Calculated properties

At the DFT (r2SCAN) level, an In atom (bonded to 6 O; 3.16 Å from the defect) at interstitial H (charge +1; as a hydroxyl; nearest metals In at 2.5 Å, Ga at 2.5 Å, Zn at 2.5 Å, In at 2.5 Å and In at 3.0 Å) in amorphous InGaZnO4 (remark: not checked against measurements; a learned potential made the glass; without the cell's charged background, about 0.2 eV higher per unit of positive charge; with the core hole its sign may differ) shows an In 1s BE shift (initial state only) vs. mean In BE of the defect-free film of -0.26 eV and an initial-state In 1s core-level binding energy shift relative to the same atom in the defect-free structure of 0.10 eV.